Calculated properties

Crystal & System & Theory & Remark & Shortest edge of the pseudocubic cell [Å] & Middle edge of the pseudocubic cell [Å] & Longest edge of the pseudocubic cell [Å] \\
\hline
antipolar orthorhombic (Pbca) HfO2 with Fe on 6.25% of the cation sites and compensating vacancies on 1.56% of the O sites & stress-free, one quasi-random Hf30Fe2O63 cell & DFT-LDA & not checked against measurements & 4.942 & 5.004 & 5.159 \\
monoclinic ZrO2, space group P21/c, with C substituted on 3.12% of the cation sublattice & no applied stress, one SQS realization with cell contents Zr31CO64 & HSE06 hybrid DFT & not checked against measurements & 5.165 & 5.185 & 5.329 \\
antipolar Pbca-ZrO2 with 3.12% of the host cations replaced by barium and 1.56% of the oxygen sites left vacant to compensate & no applied stress, one SQS realization with cell contents Zr31BaO63 & DFT-LDA & not checked against measurements & 4.988 & 5.061 & 5.230 \\
monoclinic (P21/c) Hf0.5Zr0.5O2 with Y on 6.25% and Ce on 3.12% of cation sites and compensating vacancies on 1.56% of O sites & no applied stress, one SQS realization with cell contents Zr15Hf14Y2CeO63 & r2SCAN meta-GGA & - & 5.181 & 5.217 & 5.352 \\
Zr-doped antipolar orthorhombic HfO2 (Pbca, 75% cation substitution, dopants filling neighboring cation planes one after another, planes normal to the polar-phase b axis) & Zr24Hf8O64 cell at its equilibrium lattice parameters & r²SCAN+rVV10 & - & 5.023 & 5.074 & 5.249 \\
antipolar Pbca phase of HfO2 with 6.25% Si substitution on the cation sublattice & epitaxially strained to the (111) plane of the polar phase at -2% biaxial strain, in its own lowest-energy orientation, single Hf30Si2O64 SQS & r²SCAN+rVV10 & not checked against measurements & 4.951 & 4.999 & 5.162 \\
tetragonal (P42/nmc) ZrO2 with La on 12.5% of the cation sites and Nb on 12.5% of the cation sites & stress-free, one quasi-random Zr24La4Nb4O64 cell & DFT (PBEsol) & not checked against measurements & 5.147 & 5.159 & 5.218 \\
t-Hf0.5Zr0.5O2 (space group P42/nmc) co-doped with 3.12% Al and 3.12% Y on cation sites plus 1.56% compensating V_O per O site & no applied stress, one SQS realization with cell contents Hf15Zr15AlYO63 & HSE06 hybrid DFT & not checked against measurements; the tetragonal cell is distorted, and is tetragonal only on average & 5.076 & 5.079 & 5.191 \\
monoclinic (P21/c) ZrO2 with La on 6.25% of the cation sites and compensating vacancies on 1.56% of the O sites & clamped to the polar phase's (001) plane at -2% biaxial strain, in its own lowest orientation, one quasi-random Zr30La2O63 cell & r²SCAN+rVV10 & not checked against measurements & 4.985 & 5.194 & 5.368 \\
O-deficient, Gd-doped monoclinic ZrO2 (P21/c), 6.25% of cation sites holding Gd and 1.56% of O sites empty for charge neutrality & epitaxially strained to the (001) plane of the polar phase at +1% biaxial strain, in its own lowest-energy orientation, single Zr30Gd2O63 SQS & r2SCAN meta-GGA & not checked against measurements & 5.150 & 5.308 & 5.345 \\
Hf0.25Zr0.75O2 (T phase, P42/nmc symmetry) & no applied stress, one SQS realization with cell contents Zr24Hf8O64 & DFT (PBEsol) & - & 5.063 & 5.063 & 5.176 \\
Hf0.5Zr0.5O2 in the tetragonal P42/nmc structure with Al replacing 6.25% of the cations, charge-balanced by vacancies on 1.56% of the O sites & epitaxially strained to the (001) plane of the polar phase at -1% biaxial strain, in its own lowest-energy orientation, single Hf15Zr15Al2O63 SQS & r²SCAN+rVV10 & not checked against measurements & 4.969 & 5.077 & 5.188 \\
tetragonal (P42/nmc) ZrO2 with Al on 6.25% of the cation sites and compensating vacancies on 1.56% of the O sites & clamped to the polar phase's (111) plane at +1% biaxial strain, in its own lowest orientation, one quasi-random Zr30Al2O63 cell & r2SCAN meta-GGA & not checked against measurements & 5.088 & 5.092 & 5.239 \\
baddeleyite-type (P21/c) ZrO2 with Ge substituting 6.25% of the cations and uncompensated vacancies on 3.12% of the O sites & no applied stress, one SQS realization with cell contents Zr30Ge2O62 & DFT-LDA & not checked against measurements & 5.091 & 5.162 & 5.265 \\
tetragonal ZrO2 (P42/nmc) with cation sites 6.25% occupied by Ge and O sites 1.56% vacant, uncompensated & no applied stress, one SQS realization with cell contents Zr30Ge2O63 & r2SCAN meta-GGA & not checked against measurements & 5.088 & 5.089 & 5.226 \\
tetragonal P42/nmc ZrO2 with La and Ta substituting 6.25% and 6.25% of the cations, respectively & epitaxially strained to the (001) plane of the polar phase at -2% biaxial strain, in its own lowest-energy orientation, single Zr28La2Ta2O64 SQS & DFT (PBEsol) & not checked against measurements & 4.984 & 5.171 & 5.211 \\
ZrO2:Nb,N (P21/c monoclinic) with 6.25% cation-site Nb and 3.12% anion-site N & no applied stress, one SQS realization with cell contents Zr30Nb2O62N2 & r²SCAN+rVV10 & not checked against measurements & 5.121 & 5.215 & 5.299 \\
antipolar orthorhombic (Pbca) Hf0.5Zr0.5O2 where V fills 12.5% and charge-compensating vacancies fill 3.12% of the cation sites & no applied stress, one SQS realization with cell contents Zr14Hf13V4O64 & r²SCAN+rVV10 & not checked against measurements & 4.958 & 5.057 & 5.214 \\
antipolar Pbca-Hf0.5Zr0.5O2 with 3.12% of the host cations replaced by beryllium and 1.56% of the oxygen sites left vacant to compensate & no applied stress, one SQS realization with cell contents Zr16Hf15BeO63 & r2SCAN meta-GGA & not checked against measurements & 5.015 & 5.093 & 5.258 \\
O-deficient, Sr-doped monoclinic Hf0.5Zr0.5O2 (P21/c), 3.12% of cation sites holding Sr and 1.56% of O sites empty for charge neutrality & epitaxially strained to the (111) plane of the polar phase at +3% biaxial strain, in its own lowest-energy orientation, single Zr16Hf15SrO63 SQS & DFT (PBEsol) & not checked against measurements & 4.981 & 5.154 & 5.346 \\
antipolar orthorhombic Hf0.5Zr0.5O2 (space group Pbca) in which aluminum and germanium substitute for 6.25% and 3.12% of the cations, respectively, and 1.56% of the oxygen sites are left empty to compensate & no applied stress, one SQS realization with cell contents Zr15Hf14Al2GeO63 & r2SCAN meta-GGA & not checked against measurements & 5.010 & 5.045 & 5.213 \\
HfO2:Al,F (P21/c monoclinic) with 3.12% cation-site Al and 1.56% anion-site F & no applied stress, one SQS realization with cell contents Hf31AlO63F & r2SCAN meta-GGA & not checked against measurements & 5.110 & 5.160 & 5.305 \\
Hf0.5Zr0.5O2 in the tetragonal P42/nmc structure with Ga replacing 12.5% of the cations, charge-balanced by vacancies on 3.12% of the O sites & epitaxially strained to the (111) plane of the polar phase at -2% biaxial strain, in its own lowest-energy orientation, single Hf14Zr14Ga4O62 SQS & r2SCAN meta-GGA & not checked against measurements; the tetragonal cell is distorted, and is tetragonal only on average & 5.045 & 5.075 & 5.155 \\
antipolar orthorhombic (Pbca) HfO2 with Y on 12.5% of the cation sites, Ge on 6.25% of the cation sites and compensating vacancies on 3.12% of the O sites & stress-free, one quasi-random Hf26Y4Ge2O62 cell & r²SCAN+rVV10 & not checked against measurements & 5.052 & 5.085 & 5.216 \\